| formula | space group | method | result |
|---|---|---|---|
| Sn₂CaBa₃ | Ibam | DFT-r2SCAN | average atomic basin volume of barium from Bader analysis 35.5 Å^3; average atomic basin volume of calcium from Bader analysis 17.6 Å^3; average atomic basin volume of tin from Bader analysis 66.8 Å^3 |
| AlAgSc₃ | Cmcm | DFT-r2SCAN | average atomic basin volume of scandium from Bader analysis 14.8 Å^3; average atomic basin volume of silver from Bader analysis 28.7 Å^3; average atomic basin volume of aluminum from Bader analysis 29.6 Å^3 |